With r2SCAN meta-GGA, we obtain for SrGaO (space group C2/m) a formation energy from the elements of -1.90 eV/atom. Calculations on BaTmCuFeO₅ (space group P4mm) with r2SCAN+U (remark: 4f levels left out) yield a computed bandgap energy of 0.45 eV. With r2SCAN+U+rVV10, we obtain for Cs₃FeI₅ (space group I4/mcm) a compression modulus of 12 GPa. With r2SCAN+U, we obtain for orthorhombic LiMnO₂ a density ρ of 4.23 g cm⁻³ and a decomposition energy (negative if stable) of 10 meV per atom. Measurements on LiMnO2 (Pmmn) find a density of 4.2 g/cm³ (orthorhombic).